First-principles data

formula  space group  method  result
SrGe  Cmcm  r2SCAN meta-GGA  CIELAB lightness 69; a* 2; b* (CIELAB color) -5; C* 5
SSe5Sn6  C2/m  r2SCAN+rVV10  absorption cross section per unit volume of a small sphere in water from 400 to 700 nm 8.3 μm²/μm³; absorption cross section per unit volume of a small sphere in water from 700 to 1350 nm 2.2 μm²/μm³
Ac2GeMoO8  I-4  r2SCAN meta-GGA  mh* (ab plane) 7.9 m0; hole effective mass along the c axis 7.2 m0
InGa4Al  C2/m  r2SCAN meta-GGA  mean net atomic charge of In from Bader analysis 0.31 e; mean net atomic charge of Ga from Bader analysis -0.28 e; mean net atomic charge of Al from Bader analysis 0.81 e
RbS4SbSr  P2_1/m  r2SCAN+rVV10  splitting of the top two valence bands 0.01 eV
Zr-Rh-Sn compound Zr2Rh2Sn  P4/mbm  r2SCAN meta-GGA  average Bader volume per Zr atom 13.6 Å³; average Bader volume per Rh atom 21.1 Å³; average Bader volume per Sn atom 23.8 Å³
SrCu2In2  C2/m  r2SCAN meta-GGA  ε1 at 633 nm -6.1; imaginary part of the dielectric function at 633 nm 10
Sc-Co-Ga compound ScCoGa4  Cmcm  r2SCAN meta-GGA  CIELAB lightness 81; a* 0.00; b* (CIELAB color) -1; C* 1